DFT results

Formula & Symmetry & Case & Theory & Remark & ΔE$_{rxn}$ per atom removed (overall reaction) [eV] \\
\hline
non-crystalline Al$_2$O$_3$ with 7.2 F atoms per square nanometre & - & reaction Al* + 3 F* + TMEDA(g) → Al vacancy + AlF3(TMEDA)(g) (TMEDA = tetramethylethylenediamine) at a top Al atom (originally bonded to 2 O and 2 F), 1.11 nm² cell & RPBE//r2SCAN+rVV10 & not checked against measurements; one patch of a glass that a learned potential made; the surface is metastable, as it has a lower form & 0.43 \\
α-AlF3(01-12) at its sixfold site & - & reaction Al* + 3 F* + 2 Hdmae(g) → Al vacancy + AlF(dmae)2(g) + 2 HF(g) (dmae = 2-dimethylaminoethoxide) at a top Al atom (originally bonded to 6 F), 1.92 nm² cell & r2SCAN+rVV10 & this method missed its lab check on which materials etch & 4.68 \\
LaF$_3$(0001) facet & - & reaction La* + 3 F* + 3 CH3OH(g) → La vacancy + La(OCH3)3(g) + 3 HF(g) at a top La atom (originally bonded to 9 F), 1.33 nm² cell & ωB97M-V//r2SCAN+rVV10 & r2SCAN+rVV10 missed its lab check on which materials etch & 8.47 \\
ZrF$_4$(-111) in the β phase & - & reaction Zr* + 4 F* + Hacac(g) → Zr vacancy + ZrF3(acac)(g) + HF(g) at a top Zr atom (originally bonded to 6 F), 1.80 nm² cell & RPBE//r2SCAN+rVV10 & r2SCAN+rVV10 missed its lab check on which materials etch & 0.63 \\
InF3(01-12) & - & reaction In* + 3 F* + 3 HCl(g) → In vacancy + InCl3(g) + 3 HF(g) at a top In atom (originally bonded to 6 F), 1.17 nm² cell & rev-vdW-DF2//r2SCAN+rVV10 & r2SCAN+rVV10 missed its lab check on which materials etch & 2.53 \\
In$_2$O$_3$ bulk & Ia-3 & etch reaction 1/2 In2O3(s) + 3 HCl(g) + CH3CN(g) → InCl3(CH3CN)(g) + 1.5 H2O(g) & RPBE//r2SCAN+rVV10 & only r2SCAN+rVV10 has a lab check's verdict; the last uptake includes an O atom's return to its site & -1.84 \\
NiO bulk & Fm-3m & etch reaction NiO(s) + 2 CH3OH(g) → Ni(OCH3)2(g) + H2O(g) & r2SCAN+rVV10 & - & 2.51 \\
MgF2(110) & - & reaction Mg* + 2 F* + DME(g) → Mg vacancy + MgF2(DME)(g) (DME = 1,2-dimethoxyethane) at a top Mg atom (originally bonded to 5 F), 1.58 nm² cell & r2SCAN+rVV10 & not checked against measurements & 4.39 \\